{"formula": "NiAs/GaAs(100)", "measured": "NiAs on GaAs: Schottky barrier for electrons = 0.73 eV (n-type)", "xc": "r2SCAN with HSE06 band edges", "remark": "this method failed a lab check: a barrier's change between two contacts on one III–V crystal; this method failed a lab check: a barrier's change between two nitrides or other such compounds on Si or Ge", "electron barrier [eV]": 0.68, "hole barrier [eV]": 0.55}
{"formula": "a-Al2O3 on InAlAs2", "xc": "r2SCAN with hybrid band edges", "remark": "a learned potential made the glass; this method failed its lab check", "electron barrier [eV]": 1.977, "hole barrier [eV]": 3.912}
{"formula": "film of HfSiS(001) on Cu3VS4(100)", "xc": "r2SCAN+rVV10 with HSE06 band edges", "remark": "this method failed a lab check: a barrier's change between two metals on one substrate", "electron barrier [eV]": 1.39, "hole barrier [eV]": 0.61}
{"formula": "a-Ti0.6Sc0.4O1.31N0.33 on Si", "xc": "r2SCAN with hybrid band edges", "remark": "a learned potential made the glass; this method failed its lab check", "electron barrier [eV]": 0.065, "hole barrier [eV]": 2.613}
{"formula": "HfS2 monolayer/Co(0001)", "xc": "r2SCAN+rVV10 with HSE06 band edges", "remark": "this method failed a lab check: a barrier's change between two contacts, against spectra", "electron barrier [eV]": 0.31, "hole barrier [eV]": 1.743}
{"formula": "film of Zr2Se(110) on KI(100)", "xc": "r2SCAN+rVV10 with HSE06 band edges", "remark": "this method failed a lab check: a barrier's change between two metals on one substrate", "electron barrier [eV]": 0.57, "hole barrier [eV]": 4.14}
{"formula": "ReO3 on α-Ga2O3(0001)", "xc": "r2SCAN with HSE06 band edges", "remark": "this method failed its lab check", "electron barrier [eV]": 1.78, "hole barrier [eV]": 2.84}
{"formula": "MgRh/Si(110)", "xc": "r2SCAN with HSE06 band edges", "remark": "this method failed its lab check", "electron barrier [eV]": 0.60, "hole barrier [eV]": 0.52}